First-principles data

NaH3O2 (#61), 2D form, 1 monolayer / r2SCAN+D3(BJ)-ATM / cleavage energy Ecl: 0.36 J/m2
tungsten(IV) telluride (WTe2) (#187), 2D form, 1 monolayer / vdW-DF-cx / cleavage energy Ecl: 0.40 J/m2
WMoS2Te2 (P2/m), sheet, 3 layers / r2SCAN+D3(BJ) / cleavage energy Ecl: 0.49 J/m2
PbAt2 (R-3m), sheet, 2 layers / rVV10 / cleavage energy Ecl: 0.29 J/m2
RhSb3S8 (#166), 2D form, 2-layer-thick film / rev-vdW-DF2 / cleavage energy Ecl: 0.34 J/m2
InSbSe3 (#156), 2D form, 2-layer-thick film / rVV10 / cleavage energy Ecl: 0.41 J/m2
Zr2TaTe6 (#12), 2D form, 2-layer-thick film / r2SCAN+D3(BJ) / cleavage energy Ecl: 0.42 J/m2
TiBi (#129), 2D form, 1 monolayer / r2SCAN+D3(BJ) / cleavage energy Ecl: 0.55 J/m2
Te2Se (R3m), sheet, 2 layers / r2SCAN+D3(BJ) / cleavage energy Ecl: 0.39 J/m2
SbSe2 (#12), 2D form, 1 monolayer / SevenNet-l3i5+D3(BJ) (machine-learned potential) / cleavage energy Ecl: 0.43 J/m2
Sb2STe2 (#10), 2D form, 2-layer-thick film / HSE06+D3 / cleavage energy Ecl: 0.25 J/m2
ZrSn3S7Se (Pm), sheet, 1 layer / r2SCAN+D3(BJ) / cleavage energy Ecl: 0.29 J/m2
ordered W0.5Mo0.5S0.5Se1.5 (#11), 2D form, 1 monolayer / PET-OMat-S+D3(BJ) (machine-learned potential) / cleavage energy Ecl: 0.54 J/m2
stannic sulfide (SnS2) (#166), 2D form, 1 monolayer / r2SCAN+rVV10 / cleavage energy Ecl: 0.26 J/m2
zinc telluride (ZnTe) (#166), 2D form, 3-layer-thick film / r2SCAN+D3(BJ) / cleavage energy Ecl: 0.31 J/m2
ScSb3Se4Te2 (#6), 2D form, 1 monolayer / SevenNet-0+D3(BJ) (machine-learned potential) / cleavage energy Ecl: 0.42 J/m2
CuC4N2H4Cl2 (C2/m), sheet, 1 layer / HSE06+D3 / cleavage energy Ecl: 0.28 J/m2
VSnS2Se2 (#6), 2D form, 1 monolayer / r2SCAN+D3(BJ) / cleavage energy Ecl: 0.35 J/m2
Ca2PbI6 (#162), 2D form, 1 monolayer / rVV10 / cleavage energy Ecl: 0.23 J/m2
1T-PdSe2 (P-3m1), sheet, 3 layers / rVV10 / cleavage energy Ecl: 0.79 J/m2
SnSSe (#12), 2D form, 2-layer-thick film / HSE06+D3 / cleavage energy Ecl: 0.22 J/m2
Bi2SSeI2 (#6), 2D form, 3-layer-thick film / rVV10 / cleavage energy Ecl: 0.30 J/m2
12H-cadmium diiodide (#164), 2D form, 1 monolayer / rev-vdW-DF2 / cleavage energy Ecl: 0.21 J/m2
BiNO4 (#39), 2D form, 2-layer-thick film / HSE06+D3 / cleavage energy Ecl: 0.18 J/m2